Computed values

YScHf2N4 (Imma) was studied in r2SCAN, where its states at the Fermi level equals 0.21 per eV per atom.

CaGa6 (P4/mmm) was studied in r2SCAN, where its states at the Fermi level equals 0.27 per eV per atom.

Within r2SCAN, La6CuSn2 (P-62m) is found to have a states at the Fermi level of 0.75 per eV per atom.

Within r2SCAN, LaPd2Si (Pnma) is found to have a states at the Fermi level of 0.39 per eV per atom.

Within r2SCAN, CeMg2P2 (P-3m1) is found to have a states at the Fermi level of 0.40 per eV per atom.

Sc2Mn3Ni (P63/mmc) was studied in r2SCAN, where its states at the Fermi level equals 0.82 per eV per atom.

Within r2SCAN, Ba2Mg4In3Al (P-4m2) is found to have a states at the Fermi level of 0.54 per eV per atom.

Within r2SCAN, MnGeO (P1) is found to have a states at the Fermi level of 0.19 per eV per atom.

Within r2SCAN, TiNi2Pd6 (C2/m) is found to have a states at the Fermi level of 0.80 per eV per atom.

ErReB4 (Pbam) was studied in r2SCAN, where its states at the Fermi level equals 0.25 per eV per atom.

Within r2SCAN, Y3Au2In3 (P-62m) is found to have a states at the Fermi level of 0.44 per eV per atom.

Within r2SCAN, La2CeNiPt2Sn3 (Amm2) is found to have a states at the Fermi level of 0.42 per eV per atom.

NbMoSe4 (P-6m2) was studied in r²SCAN+rVV10, where its states at the Fermi level equals 0.11 per eV per atom.

Within r2SCAN, Ba2Ag4Au3In (P-4m2) is found to have a states at the Fermi level of 0.37 per eV per atom.

Within r2SCAN, Hf2Ti3C4 (C2/m) is found to have a states at the Fermi level of 0.25 per eV per atom.

La3Si2O (C2/c) was studied in r2SCAN, where its states at the Fermi level equals 0.55 per eV per atom.